DFT results

formula	system	theory	remark	shortest adsorbate-surface Sc-Sc bond length [Å]	minimum adsorbate–surface C–Sc distance [Å]	minimum adsorbate–surface H–Sc distance [Å]	minimum adsorbate–surface Cl–Sc distance [Å]	longest intra-adsorbate Sc-C bond length [Å]	d<sub>max</sub>(C-C) within the adsorbate [Å]
ScCp2Cl adsorbed on Al/Sc-terminated Al3Sc(111) precovered with 10.3 Sc per nm²	in-plane cell area 2.03 nm²	rev-vdW-DF2	the program warned about an electronic state; an adsorbed state may be short-lived; it may split as it lands	3.25	2.29	2.05	2.65	2.54	1.53